First-principles data

* amorphous InGaZnO4 of low density (5.24 g/cm³), Zn atom (neighbours O at 1.84, 1.90 and 1.96 Å; nearest metal In at 2.83 Å; 2.94 Å from the defect) at an O vacancy (charge +2; the missing O was bonded to 1 In, 1 Ga and 1 Zn; nearest metals In at 2.6 Å, Zn at 2.9 Å and Zn at 3.4 Å): HSE06 on r2SCAN geometries (remark: such values missed their lab check; a learned potential made the glass; includes a lasting rearrangement of the glass) quadrupole coupling C_Q of ⁶⁷Zn 50.1 MHz, field-gradient asymmetry η 0.60